DFT results

InGaZnO4 (amorphous, low density, 4.75 g/cm³), O atom (of a hydroxyl; neighbours In at 2.23 Å (which has 5 O), In at 2.26 Å (5 O), Zn at 2.37 Å (4 O); H at 0.966 Å; 0.97 Å from the defect) at interstitial H (charge +1; as a hydroxyl; nearest metals In at 2.7 Å, In at 2.8 Å, Zn at 2.9 Å, In at 3.2 Å and In at 3.6 Å) by r2SCAN meta-GGA (remark: not checked against measurements; a learned potential made the glass; includes a lasting rearrangement of the glass; without the cell's charged background, about 0.2 eV higher per unit of positive charge; with the core hole its sign may differ) -> initial-state O 1s binding-energy shift (relative to its element's mean in the defect-free film) 1.27 eV, initial-state O 1s binding-energy shift (relative to the same atom without the defect) 1.63 eV